[r2SCAN meta-GGA] ScHf4TaGe4 (space group P4/m): saturation magnetization = 0.046 T, spin polarization at the Fermi level = 12 %
[r2SCAN meta-GGA] Ru5CrTa2B2 (space group P4/mbm): saturation magnetization = 0.16 T, spin polarization at the Fermi level = 38 %
[r2SCAN+rVV10] CeRbSeS (space group R3m): saturation magnetization = 0.093 T
[r2SCAN meta-GGA] Fe5Y2B4 (space group Fmmm): saturation magnetization = 0.45 T, spin polarization at the Fermi level = -12 %
[r2SCAN+U] Ba4NiFe3O12 (space group R-3m): saturation magnetization = 0.54 T, spin polarization at the Fermi level = 100 %
[r2SCAN+U] Co7Te4O12Br6 (space group C2/c): saturation magnetization = 0.064 T
[r2SCAN meta-GGA] TiCrMgS4 (space group Imma): saturation magnetization = 0.34 T, spin polarization at the Fermi level = 100 %
[r2SCAN meta-GGA] Ti3Gd2Ge4 (space group Pnma): saturation magnetization = 1.13 T, spin polarization at the Fermi level = -9 %
[r2SCAN meta-GGA] PaB3H12 (space group Fm-3c): saturation magnetization = 0.12 T
[r2SCAN meta-GGA] PtRuGd2 (space group P4/mmm): saturation magnetization = 1.96 T, spin polarization at the Fermi level = 0.0 %
[r2SCAN meta-GGA] Ni9Sc2La (space group R-3m): saturation magnetization = 0.11 T, spin polarization at the Fermi level = -36 %
[r2SCAN meta-GGA] La3AgZn2 (space group P4/mmm): saturation magnetization = 0.043 T, spin polarization at the Fermi level = 13 %